Computed values

crystal	space group	case	theory	remark	result	experimental value
Mg2CuGaSe4	I-42m, tetragonal	-	HSE06	-	theoretical width of the largest electronic gap close to E_F 2.225 eV; theoretical E_gap (HOMO-LUMO) 2.225 eV	-
AsP3	R3, rhombohedral	Si-for-As substitution (Si_As), 1 in 18	r2SCAN	-	length of lattice vector a 7.895 angstrom; unit-cell edge length c 4.568 angstrom; mean distance between the dopant and its 3 nearest neighbours 2.317 angstrom; volume change per atom -0.462 %	-
Pt5S4Se3Te3	P3m1	neutral Te interstitial, 45-atom cell, from the pure elements	mBEEF	doubtful: it includes the strain energy of another functional's geometry	E_f 2.0 eV	-
zinc-blende BP	F-43m	-	r2SCANh	-	theoretical band-gap energy 2.0 eV	band gap = 2.0 eV (298 K)